Calculated properties

The point defect Cu(Ag) in Ag₂La₅Sb (I4/mcm, #140) (1 out of 8) was studied in DFT (PBEsol), where its substitution energy E_sub equals 0.25 eV.
The point defect Cr(Mo) in β-Mn-type Al₂CMo₃ (1 out of 12) was studied in r2SCAN meta-GGA (remark: doubtful: it includes the strain energy of another functional's geometry), where its substitution energy E_sub equals 0.09 eV.
The point defect Te(Br) (site 1 of 2) in Br₆InKSr₂ (R3, #146) (1 out of 18) was studied in r2SCAN+rVV10, where its substitution energy E_sub equals 2.54 eV.
The point defect S(As) (site 2 of 5) in Al₃As₅In₄P₂ (P1, #1) (1 out of 10) was studied in PET-MAD-S 1.6 (machine-learned potential), where its substitution energy E_sub equals -0.59 eV.